SrP4 (space group No. 14), neutral P vacancy defect (4-fold site), 30-atom cell, P-rich by HSE06 (remark: doubtful: it includes the strain energy of another functional's geometry) -> defect formation energy 1.45 eV
GeGa4Se7 (space group No. 7), neutral Se vacancy defect (site 6 of 7), 48-atom cell by r2SCAN -> average outward movement of the atoms coordinating the defect site -0.378 angstrom, largest host-atom relaxation distance 0.487 angstrom